First-principles data

PBEsol run on MgCdSe2 (110) surface (space group Pmn2_1, no. 31), 7.6 Å film finished: EA = 4.49 eV
rev-vdW-DF2 run on MnGeCl6 (space group R3, no. 146), nanosheet, 2 layers finished: EA = 5.64 eV
PBE+D3(BJ) run on wurtzite MgTe (10-10) surface (space group P6_3mc, no. 186), 4.0 Å film finished: EA = 2.96 eV
MS2 run on Sc3InAlN5 (110) surface (space group I4mm, no. 107), 8.9 Å film finished: EA = 2.85 eV
r²SCAN+D4 run on BaThTe4 (110) surface (space group C2/m, no. 12), 17.1 Å film finished: EA = 4.71 eV
PBE+D3(BJ) run on Ba3SrF4I4, nanosheet (remark: doubtful) finished: EA = 2.54 eV
PBEsol run on ZrTiO4 (001) surface (space group C2/m, no. 12), 19.4 Å film finished: EA = 5.29 eV
HSE06@PBE run on W2S3Se (space group Pm), sheet, 1 layer finished: EA = 3.41 eV
PBE+D3(BJ) run on BiSbSe2Te, sulfur-on-selenium substitution (next to 1 Bi and 2 Sb) in a sheet, 1 in 8 (remark: doubtful) finished: EA = 4.67 eV
PBE run on Ga2PSb (100) surface (space group Pmn2_1, no. 31), 6.2 Å film finished: EA = 4.54 eV
PBEsol run on beta-Si3N4 (space group P63/m), (0001) surface, 7.3 Å film finished: EA = 3.94 eV; vs experimental value: Si3N4 (amorphous): electron affinity = 2 eV
PBE+D4 run on wurtzite AlN (10-10) surface, 8.1 Å film finished: EA = 2.99 eV; vs experimental value: AlN (wurtzite, P63mc): electron affinity = 1.9 eV (298 K)
HSE06 run on anhydrite (CaSO4), (001) facet, 14.0 Å film finished: EA = 1.13 eV
r2SCAN run on Ga5N2P2As (space group R3m), (11-20) surface, 5.4 Å film finished: EA = 4.36 eV
r²SCAN+rVV10 run on GeO (space group P4/nmm), sheet, 3 layers finished: EA = 3.63 eV
PBE run on In2Te2S (010) surface (space group Cm, no. 8), 8.5 Å film finished: EA = 4.14 eV
LDA run on SnGe (10-10) surface (space group P6_3mc, no. 186), 3.7 Å film, hydrogen-capped finished: EA = 3.73 eV
HSE06@PBE run on Ga2AlN3 (space group Imm2), (010) surface, 14.3 Å film finished: EA = 3.52 eV
HSE06 run on zinc-blende BP (110) surface (space group F-43m, no. 216), 9.6 Å film finished: EA = 4.82 eV
PBEsol run on BaAg2SnSe4 (010) surface (space group I222, no. 23), 7.4 Å film finished: EA = 4.03 eV
rev-vdW-DF2 run on SnPt3S2Se6 (space group P2/m, no. 10), nanosheet, 2 layers finished: EA = 4.81 eV
LDA run on Cd2ZnSeTe2 (010) surface (space group Imm2, no. 44), 6.6 Å film finished: EA = 4.37 eV
rev-vdW-DF2 run on SnO (space group Pmn2_1, no. 31), nanosheet, 1 layer finished: EA = 3.03 eV; vs experimental value: SnO (P4/nmm): electron affinity = 3.8 eV (printed film about 4 nm thick, UPS)
RPBE run on KCdSb (space group P4/nmm), (100) surface, 11.9 Å film finished: EA = 2.80 eV